DFT results

We ran rVV10 on ZnSiSe3 in Cm (at 1.5 GPa) and found that its direction-averaged hole mass mh (harmonic mean) is 0.492 m_0. We ran DFT-PBE on rhombohedral Ti₂Si₃C₅ in R3m and found that its direction-averaged hole mass mh (harmonic mean) is 0.747 m_0. When MgCd5S6 in P31m (+1% uniaxial strain along [0001]) is calculated with GLLB-SC, the direction-averaged hole mass mh (harmonic mean) is 0.560 m_0. We ran GLLB-SC on tetragonal zircon bismuth vanadium tetraoxide in I4₁/amd (+2.4% [110] uniaxial strain, lateral dimensions fixed) and found that its direction-averaged hole mass mh (harmonic mean) is 0.992 m_0. When tetragonal hafnium zirconate (HfZrO₄) in P4/mmm (at p = 2 GPa) is calculated with DFT-PBE (remark: doubtful), the direction-averaged hole mass mh (harmonic mean) is 0.715 m_0. When SnSi5N8 in Pm is calculated with SCAN, the direction-averaged hole mass mh (harmonic mean) is 1.217 m_0. When thortveitite-type magnesium diarsenate (+2% [100] uniaxial strain, lateral dimensions fixed) is calculated with DFT-PBE (remark: doubtful), the direction-averaged hole mass mh (harmonic mean) is 2.756 m_0. We ran PBE+D3(BJ) on P-aurous bromide (-2.25% [100] uniaxial strain, lateral dimensions fixed) (remark: doubtful) and found that its direction-averaged hole mass mh (harmonic mean) is 0.700 m_0.